O absorbed interstitially beneath the Si-terminated (021) surface of C49 TiSi2 (axes a < c < b, 1.2 O atoms/nm², most stable site 2.37 to 4.73 Å deep) was studied in rev-vdW-DF2 (remark: the real surface would probably be partly covered by its own adatoms), where its height of O above the clean surface's top atoms equals -3.74 Å, its distance from O to the nearest Si equals 1.70 Å, its distance from O to the nearest Ti equals 2.08 Å and its Bader charge of O equals -1.65 e. the TS for O hopping inward at the stepped Rh(211) face (1.4 × 10¹⁴ O atoms/cm², between the preferred subsurface site in the top 2.15 Å and the preferred site 2.15–4.3 Å deep) was studied in rev-vdW-DF2, where its height of O above the clean surface's top atoms equals -3.00 Å, its distance from O to the nearest Rh equals 1.87 Å and its Bader charge of O equals -0.84 e. Within rev-vdW-DF2, the transition state for O diffusion into Co/Si-terminated CoSi(100) (the weakest-bound atom of a 5.1 O atoms/nm² adlayer (4 per cell), others kept on the surface, between its most stable site within 2.15 Å below the surface and that 2.15–4.3 Å deep) (remark: magnetic, but relaxed without spin) is found to have a height of O above the clean surface's top atoms of -2.48 Å, a distance from O to the nearest Si of 1.67 Å, a distance from O to the nearest Co of 1.83 Å, a distance from O to the nearest other O of the layer of 4.18 Å and a Bader charge of O of -1.48 e.